At the r²SCAN level, the (100) face of Cr₃SnN [P-4m2] (CrSn termination above Cr₂N and, on the other side, Cr₂N termination above CrSn) shows a mean surface energy of 1.13 J/m² and a mean tensile surface stress averaged over directions of 2.3 N/m.
According to HSE, the (210) face of SrCaTi₂O₆ [Pmc2₁] (O termination above O and O, from the bulk band edges) has an ionization potential of 7.51 eV.
According to r²SCAN+rVV10 with HSE06 band edges, Mg vacancy in MgHgSn2As4 [I-4] (remark: further charges may be stable) has a unpaired electrons (charge +1) of 1, a unpaired electrons (charge 0) of 0.00 and a unpaired electrons (charge -2) of 0.00.
According to HSE, a Ta-site vacancy (V_Ta) in double perovskite barium indium tantalate (remark: further charges may be stable) has a transition level above valence band (+3/+2) of 0.97 eV, a transition level below conduction band (+3/+2) of 4.91 eV, a transition level above valence band (+2/-1) of 1.61 eV, a transition level below conduction band (+2/-1) of 4.27 eV, a transition level above valence band (-1/-5) of 2.13 eV and a transition level below conduction band (-1/-5) of 3.75 eV.
According to r²SCAN, the (10-12) face of La₂Pd₄InGa [P-3m1] (Pd termination above LaPd) has a work function of 3.54 eV.
At the r²SCAN with HSE06 band edges level, an O-site vacancy (V_O) in In₂MoO₆ [P4₂/mnm] (4f site at (0.28, 0.28, 0)) (remark: further charges may be stable) shows a transition level above valence band (+2/+1) of 2.00 eV and a transition level below conduction band (+2/+1) of 0.31 eV.
At the r²SCAN level, the (001) face of wurtzite-derived Zn₃MoN₄ (3 N termination above Zn₃Mo and, on the other side, N termination above Zn₃Mo) shows a mean surface energy of 1.39 J/m², a filled surface states above valence top of 0.40 eV, an empty surface states below conduction bottom of 0.29 eV and a mean tensile surface stress averaged over directions of -1.9 N/m.
At the r²SCAN level, the (100) face of ThRu₂ [Fd-3m] (Th termination above 2 Ru and, on the other side, 2 Ru termination above Th) shows a mean surface energy of 1.91 J/m² and a mean tensile surface stress averaged over directions of 2.3 N/m.
According to HSE, a Ru-for-W substitution (Ru_W) in 2H-tungsten diselenide has a zero phonon line (electron capture at charge +1) of 1.04 eV, a relaxation energy (electron capture at charge +1) of 0.18 eV, a mean phonon energy (electron capture at charge +1) of 17 meV, a lower bound on the Huang Rhys factor (electron capture at charge +1) of 11.1, a classical barrier to nonradiative capture (electron capture at charge +1) of 1.01 eV and an emission peak if radiative (electron capture at charge +1) of 0.86 eV.
According to r²SCAN, the (101) face of FeCuSb [P4/nmm] (Cu termination above Fe) has an outer atoms move out from slab middle (Cu) of -0.40 Å.
At the r²SCAN with HSE06 band edges level, a Cu interstitial defect (Cuᵢ) in α-quartz silica [P3₂21] shows a unpaired electrons (charge +2) of 1, a unpaired electrons (charge +1) of 0.00 and a unpaired electrons (charge -1) of 0.00.
At the r²SCAN+rVV10 level, the (010) face of C₁₂H₁₂BIN₈Pb [P-1] (I termination above N) shows a surface energy of 0.20 J/m2.